Calculated properties

At the PBEsol on r²SCAN+rVV10 geometries level, a short-circuited Pt(111)/wurtzite Al₀.₆₇Sc₀.₃₃N(0001)/Pt(111) capacitor (8 cation planes thick, ordered alloy with zigzag chains of the rarer cation, fcc Pt strained to fit the film, abrupt single-domain model, with 1/3 N added for each outermost cation at its top interface) (remark: not checked against measurements; such voltages were far off in lab checks, mostly with the wrong sign) shows a built-in bias Vbi (TE minus BE electron barrier, D = 0) of 0.22 V.
According to LAK + Boltzmann transport with a constant mean free path, tetragonal Pd₅TlP in P4/mmm (relaxed using the r2SCAN functional) (remark: the same calculation in r2SCAN missed its lab check; the mean Hall coefficient's sign depends on the scattering that is assumed) has an ordinary low-field Hall coefficient RH for B ∥ a at 295 K (negative for electrons) of -3.91 ×10⁻¹⁰ m³/C, an ordinary weak-field Hall coefficient at 295 K with the field along the c axis (negative for electron-like carriers) of 5.44 ×10⁻¹⁰ m³/C and an ordinary Hall effect (OHE) coefficient averaged over orientations at 295 K (weak field, negative for electrons) of -0.793 ×10⁻¹⁰ m³/C.
According to RPBE, an isolated W adatom on W(110) with in-surface Al at a concentration of 1/4 ML (remark: the same calculation in r2SCAN+rVV10 missed its lab check on metal adatoms; the added element's arrangement is assumed) has an adatom adsorption energy, E_ads = E(slab+atom) − E(slab) − E(atom) of -6.143 eV.
At the PBEsol on r²SCAN+rVV10 geometries level, a perovskite SrTiO₃ supercell of 8 formula units with 2 Ti replaced by In and 1 O removed (zero-stress geometry in P1, lowest-energy atomic arrangement found, axes chosen so that apc ≤ bpc ≤ cpc) (remark: this method missed its lab check) shows an electronic contribution to the permittivity along a of 5.45, an ε∞ (E ∥ b) of 5.24 and an optical permittivity ε∞ along c of 5.31.
According to scalar-relativistic MP2, the isolated neutral K–Sc diatomic system (lowest-energy electronic solution found, head-on encounter, energy as ECM) (remark: not checked against measurements) has a r_min(E = 1 eV) of 2.670 Å, a r_min(E = 3 eV) of 2.051 Å, a r_min(E = 10 eV) of 1.641 Å, a r_min(E = 30 eV) of 1.311 Å, a r_min(E = 100 eV) of 0.966 Å and a r_min(E = 300 eV) of 0.721 Å.
According to HSE06 (relaxed in HSE06), interstitial H in amorphous In-Ga-Zn oxide (In:Ga:Zn = 5:1:6) (mean over sites) (remark: a learned potential made the glass; not checked against measurements; in r2SCAN it would probably ionise first at some sites) has an easiest single-hop barrier for hydrogen migration among the metal cations, charge state -1 of 0.80 eV.
According to transition-state theory on HSE06-D3(BJ)//r²SCAN+rVV10 with a ωB97M-V cluster correction, the reaction GeH4(g) → GeH3* + H* (dissociative adsorption) at the two atoms of the upper terrace's last dimer (bare Si and bare Si) on otherwise H-saturated Si(001)(2×1) containing rebonded SB steps (A = 4.73 nm² per surface cell) (remark: r2SCAN+rVV10 missed its lab check on barriers) has a decadic logarithm of the rate per available site in 1/s, from the gas phase over the barrier, at 1 Torr and 400 °C of 1.8, a decadic logarithm of the rate per available site in 1/s, from the gas phase over the barrier, at 1 Torr and 600 °C of 2.1, a decadic logarithm of the rate per available site in 1/s, from the gas phase over the barrier, at 1 Torr and 800 °C of 2.3, a decadic logarithm of the rate per available site in 1/s, from the gas phase over the barrier, at 1 Torr and 1000 °C of 2.5, a log10 k_ads→TS (k in s⁻¹) at 400 °C of 9.7 and a log10 k_ads→TS (k in s⁻¹) at 600 °C of 10.2.
At the r²SCAN level, an extra C atom in amorphous Ta36Si14N50 (in one cell, at the highest saddle of the easiest endless path, with nearby atoms Si 1.84, Ta 2.03, Ta 2.11, Ta 2.37 Å away, without zero-point energy) (remark: not checked against measurements; for H in metallic glasses such barriers are mostly above the measured ones; a learned potential made the glass) shows an activation energy of permeation (per atom, from diamond) of 2.77 eV and an Ea for diffusion of 2.73 eV.
At the ωB97M-V//ωB97X-D3(BJ) level, NH₂⁻ formation from CoF₂(NH₂) by gas-phase DEA with loss of neutral CoF₂ (remark: not checked against measurements) shows a 0 K thermochemical limit for the reaction of 0.84 eV.
According to transition-state theory on optB88-vdW//r²SCAN+rVV10 (no better than guessing on published processes), the initial uptake of tricarbonyl(2,3-dimethylbutadiene)ruthenium after the inhibitor (dimethylamino)trimethylsilane (100 Pa; a layer with a one-molecule gap in each cell wherever it stays, which leaves SiOCH with none) on bare Ru(0001) versus methylated amorphous SiO2 (a model of SiOCH), with 2.8 Si-CH3 and 1.4 OH per nm² (precursor at 10 Pa) (remark: r2SCAN+rVV10 missed its lab check on sticking probabilities; first steps on ideal surfaces, not a film's selectivity; one patch of a glass that a learned potential made; the slab may have a lower form; this approach missed its lab check on selectivity; uptake on Ru(0001) may be too high; uptake on SiOCH may be too low) has an orders of magnitude by which uptake on Ru(0001) is faster than on SiOCH at 150 °C of 10.5.
According to HSE06 on r²SCAN geometries, shear displacement of 1/6[112̄] across the (111) slip plane in cubic zinc telluride (ZnTe) in F4̄3m (glide set, n = 2×10²⁰ cm⁻³) (remark: not checked against measurements) has a γus (normal relaxation only) of 609 mJ/m² and a γ-surface energy at the full slip vector, atoms relaxed only perpendicular to the slip plane of 20.3 mJ/m².
At the optB88-vdW//rev-vdW-DF2 level, AlCl-covered Mo(321) (in-plane cell area 1.11 nm²) (remark: not checked against measurements) shows a mean adsorption energy per adsorbate at 0.9 per nm² (negative values mean binding) of -3.48 eV, a mean adsorption energy per adsorbate at 1.8 per nm² (negative values mean binding) of -3.49 eV, a mean adsorption energy per adsorbate at 2.7 per nm² (negative values mean binding) of -3.49 eV, a mean adsorption energy per adsorbate at 3.6 per nm² (negative values mean binding) of -3.45 eV and a mean adsorption energy per adsorbate at 5.4 per nm² (negative values mean binding) of -3.17 eV.
According to GGA-PBEsol, polar orthorhombic (Pca21) Hf₀.₅Zr₀.₅O₂ with Sn on 18.8% of the cation sites (no applied stress, random alloy modelled by one Hf₁₃Zr₁₃Sn₆O₆₄ SQS, single-domain, axis convention: 1 the longest axis, 3 parallel to P on the fluorite-referenced branch) (remark: not checked against measurements) has an elastic modulus C44 of 82 GPa, an elastic modulus C55 of 65 GPa and an elastic modulus C66 of 113 GPa.
At the LAK on r²SCAN geometries level, a Ga atom (bonded to 5 O; 3.55 Å from the defect) at interstitial H (charge +1; as a hydroxyl; nearest metals Zn at 2.5 Å, In at 2.5 Å, Zn at 2.8 Å, In at 2.8 Å and Zn at 2.8 Å) in amorphous In-Ga-Zn oxide (In:Ga:Zn = 1:3:6) (remark: such values missed their lab check; a learned potential made the glass) shows a ⁷¹Ga quadrupolar coupling constant C_Q of 20.5 MHz.
At the LC-ωPBE-D3(BJ)/SMD//B3LYP-D4 level, the aqueous cleavage of the Ge-Te bond of GeH2(OH)-TeGeH3 (a cluster model of GeTe) by water (3 further explicit waters, in pure water, direct path with no adduct) (remark: this method missed its lab check; the change with temperature is unreliable) shows a log10 of the Eyring rate constant per bond (s⁻¹) in pure water at 80 °C of 1.6 and a log10 of the Eyring rate constant per bond (s⁻¹) in pure water at 160 °C of 2.1.
At the HSE level, the P21/c monoclinic phase of HfO₂ with N dopants at 6.25% of anion sites and charge-neutralizing O vacancies at 3.12% of sites (Hf₃₂O₅₈N₄ supercell, cell shape and volume relaxed to zero stress) (remark: not checked against measurements) shows a mean high-frequency relative permittivity of 4.38.